Calculated properties

At the RPBE on rescaled rev-vdW-DF2 geometries level, substitutional Br at the Si site 3.0 Å below the Co/Si-terminated CoSi(100) surface (remark: the same calculation in rev-vdW-DF2 missed its lab check on pure metals) shows a segregation energy E_seg with respect to the same type of site at a depth of 4.4 Å (negative if this site is favoured) of -0.34 eV.
According to DFT-r2SCAN, substitutional Ta solute on the Ru site at a coherent (10-11) twin boundary in Ru (ruthenium metal) (P6_3/mmc) (remark: not checked against measurements; the reference site may not be converged) has a segregation energy at the smaller site in the fault plane (negative = bound) of 0.194 eV and a minimum segregation energy among sites near the fault, negative if attractive of -0.364 eV.
At the PBEsol on rescaled r²SCAN geometries (VASP) level, interstitial hydrogen at a (0001) triple Shockley-type stacking fault, (5,3) in Zhdanov notation, in SiC (silicon carbide) (P6_3mc) (4H polytype, Zhdanov numbers counted towards the Si face, charge +1) (remark: not checked against measurements; a relaxation didn't converge; uncertain by about 0.01 eV from the potential step across the fault) shows an energy of segregation from the guest's lower-energy side of the polar fault to its preferred site within or next to the fault (negative when bound) of 0.067 eV.